Simulation summary

- the gas-phase dissociative ionization e⁻ + GeCl(OH) → GeCl + OH⁺ + 2 e⁻: B2GP-PLYP-D3(BJ)//ωB97X-D3(BJ) (remark: not checked against measurements) thermochemical threshold at 0 K 17.38 eV